Computed values

PBE+D3 run on silver sesquioxide (Ag2O3) in Fdd2, (010) face, film 12.9 angstroms in thickness (remark: doubtful: it includes the strain energy of another functional's geometry) finished: surface energy = 1.3 J/m²
PET-MAD-S 1.6+D3(BJ) (machine-learned potential) run on rock-salt AgCl in Fm-3m, (001) surface, 11.2 Å film finished: surface energy = 0.3 J/m²
DFT (LDA) run on CdS in P63/mmc, (10-10) surface, 13.2 Å film finished: surface energy = 0.7 J/m²
DFT-PBEsol run on Cu2TlSe2 (101) surface in I4/mmm, film 3.7 angstroms in thickness finished: surface energy = 0.4 J/m²
PET-MAD-S 1.6 (machine-learned potential) run on SnGe4C (11-20) surface in P3m1, film 7.8 angstroms in thickness finished: surface energy = 0.5 J/m²
DFT-PBE run on Cd2P3Cl (001) surface in C2/c, film 11.3 angstroms in thickness finished: surface energy = 0.6 J/m²
DFT (r2SCAN) run on AuIn (110) surface in P4/mmm, film 13.4 angstroms in thickness (remark: doubtful: it includes the strain energy of another functional's geometry) finished: surface energy = 0.4 J/m²
r²SCAN+rVV10 run on NiCu5 in C2/m, (100) surface, 8.2 Å film (remark: doubtful: it includes the strain energy of another functional's geometry) finished: surface energy = 1.9 J/m²
DFT-PBE run on TiNbSi4 (110) surface in F222, film 4.2 angstroms in thickness finished: surface energy = 1.9 J/m²
DFT-PBE run on Bi3SbSe3Te3 in Cm, (010) surface, 8.5 Å film (remark: doubtful: it includes the strain energy of another functional's geometry) finished: surface energy = 0.4 J/m²
DFT (r2SCAN) run on rocksalt lithium chloride (110) surface, film 3.6 angstroms in thickness finished: surface energy = 0.3 J/m²
DFT-PBEsol run on hcp Ni in P63/mmc, (0001) surface, 4.0 Å film finished: surface energy = 2.2 J/m²; vs observed: Ni (Fm-3m): mean surface energy = 1.86 J/m² (in ultra high vacuum or helium)
DFT-PBE run on chalcopyrite AGS (110) surface, film 8.2 angstroms in thickness finished: surface energy = 0.3 J/m²
DFT-PBE run on PtSTe (11-20) surface in P3m1, film 5.8 angstroms in thickness finished: surface energy = 0.7 J/m²
MACE-MPA-0 (machine-learned potential) run on KAgSiO3 (001) surface in C2/c, film 7.5 angstroms in thickness finished: surface energy = 0.1 J/m²
DFT-PBE run on cadmium silicon diarsenide (CdSiAs2) in R3m, (11-20) face, film 6.2 angstroms in thickness finished: surface energy = 0.3 J/m²
PET-OMAD-S (machine-learned potential) run on MgHg2STe2 (11-20) surface in P3m1, film 8.9 angstroms in thickness finished: surface energy = 0.2 J/m²
PET-OMat-S (machine-learned potential) run on CoNi2Si6 (001) surface in Immm, film 11.3 angstroms in thickness finished: surface energy = 1.3 J/m²
MS2 run on zinc-blende ZnS in F-43m, (110) surface, 9.6 Å film (remark: doubtful: it includes the strain energy of another functional's geometry) finished: surface energy = 0.5 J/m²
PBE+D3 run on Hg5STe4 (100) surface in Imm2, film 4.5 angstroms in thickness (remark: doubtful: it includes the strain energy of another functional's geometry) finished: surface energy = 0.3 J/m²
DFT-PBE run on Ge2SiN4 (010) surface in P2_1/m, film 7.6 angstroms in thickness finished: surface energy = 2.1 J/m²
PET-MAD-S 1.6 (machine-learned potential) run on ScInN2 (010) surface in Pmmn, film 9.2 angstroms in thickness finished: surface energy = 1.1 J/m²
DFT-PBE run on MgHgO2 (11-20) surface in P3m1, film 10.1 angstroms in thickness (remark: doubtful: it includes the strain energy of another functional's geometry) finished: surface energy = 0.8 J/m²
DFT-PBE run on chromium monosilicide (CrSi) in P2_13, (001) face, film 4.5 angstroms in thickness (remark: doubtful: it includes the strain energy of another functional's geometry) finished: surface energy = 1.8 J/m²